Simulation summary

Task: estimate the r²SCAN result for Al(Cd) in trigonal CdSTe5Zn5 (P3m1) (1 out of 4).
Answer: substitution energy 0.90 eV

Q: What does LDA give for the (10-10) surface of wurtzite CdO (P63mc) (15.7 Å film)?
A: The ionization potential is 6.00 eV.

Task: estimate the WC result for a (110) slab of B2 CoGa (16.3 Å thin film).
Answer: work function 4.93 eV

Q: What does HSE03 give for a sheet of Sn5S7Se3?
A: The computed band gap is 1.57 eV.

Task: estimate the PBE+D3(BJ) result for an isolated sheet of Ge3H.
Answer: ionization potential 4.46 eV

Q: What does PBE give for trigonal Al3O6Sc (P-3m1)?
A: The formation energy is -3.02 eV/atom.

Q: What does LDA give for a (10-11) slab of rhombohedral AgAl (R-3m) (5.1 Å thin film) (remark: doubtful: it includes the strain energy of another functional's geometry)?
A: The surface energy is 1.10 J/m2.

Q: What does PBE give for a (11-20) slab of rhombohedral AgF4Y (R-3m) (7.9 Å thin film)?
A: The computed band gap is 2.68 eV.

Q: What does WC give for neutral v(Bi) in rhombohedral Al2BiO6Sc (R3) (40-atom cell, chemical potentials of the pure elements) (remark: doubtful: it includes the strain energy of another functional's geometry)?
A: The formation energy is 5.05 eV.

Task: estimate the PBE+D3(BJ) result for Bi(Se) (site 1 of 3) in monoclinic MoS5Se3W3 (Cm) (1 out of 6).
Answer: substitution energy 2.30 eV

Task: estimate the revPBE result for Al3BN4 (P-43m).
Answer: energy of mixing from BN and AlN in the F-43m structure 218.8 meV/atom

Task: estimate the PBE result for Ga(Ti) in orthorhombic Ba2O6TiZr (Amm2) (1 out of 4).
Answer: lattice constant a 8.137 Å, lattice constant b 5.929 Å, lattice constant c 5.956 Å, mean distance from the doped site to its 4 nearest neighbours 1.954 Å and change in volume per atom -0.044 %

Task: estimate the r²SCAN result for tetragonal IrLaP (I41md).
Answer: volume 20.7 Å³/atom

Task: estimate the PBE result for trigonal C3Si12Sn (P3m1) (remark: doubtful: it includes the strain energy of another functional's geometry).
Answer: formation energy 0.30 eV/atom

When HfN (Fm-3m) is measured, the work function is 3.7 eV.
Task: estimate the r²SCAN result for the (10-10) surface of HfN (P63/mmc) (8.2 Å film).
Answer: work function 3.94 eV

Q: What does PBEsol give for a (11-20) slab of trigonal HgMgS4Zn2 (P3m1) (9.8 Å thin film)?
A: The ionization potential is 5.94 eV.

Q: What does LDA give for monoclinic ordered Ta0.5Nb0.5Al3 (C2/m)?
A: The density of states within about 0.4 eV of the Fermi level is 0.168 states/eV per atom.

Q: What does PBEsol give for an isolated sheet of MoS2?
A: The ionization potential is 5.94 eV.

Q: What does MACE-MPA-0 (machine-learned potential) give for LaZnO2 (P4/mmm) (remark: doubtful: the cell and its end members may not have kept one structure)?
A: The energy of mixing from ZnO and LaO in the F-43m structure is -65.46 meV/atom.

Task: estimate the PBEsol result for neutral v(Al) (site 6 of 6) in orthorhombic Al12NbTa2W (Pmmm) (simulation box of 32 atoms).
Answer: mean outward shift of the defect site's first shell of neighbours -0.063 Å and largest shift of a host atom 0.138 Å

Q: What does MACE-MPA-0 (machine-learned potential) give for As(Se) in trigonal SeSn3Te2 (P-3m1) (1 out of 4)?
A: The substitution energy is 0.88 eV.

Q: What does PBEsol give for Fe2Co3Ni3 (P4mm)?
A: The density of states within about 0.4 eV of the Fermi level is 0.931 states/eV per atom, the spin polarisation near the Fermi level is -42.27 % and the largest spin moment on one atom is 2.668 μB.

Task: estimate the PBE result for Cd substituting for Sn in Ni2AuSn (P4/mmm) (1 in 8).
Answer: substitution energy 0.06 eV

Task: estimate the LDA result for a (100) slab of monoclinic Ir5Ru (C2/m) (6.6 Å thin film).
Answer: work function 5.61 eV